Computed values

An In atom (neighbours O at 2.12, 2.15, 2.17, 2.17, 2.18 and 2.20 Å; nearest metal In at 3.15 Å; 2.85 Å from the defect) at interstitial H (charge +1; as a hydroxyl; nearest metals In at 2.5 Å, In at 2.6 Å, In at 2.7 Å, In at 2.7 Å and In at 2.7 Å) in In2O3 in the amorphous state was studied in HSE06 ΔSCF on r2SCAN geometries (remark: not checked against measurements; a learned potential made the glass; without the cell's charged background, about 0.2 eV higher per unit of positive charge), where its In 3d core-level binding energy shift relative to the In average in the defect-free film equals -0.01 eV.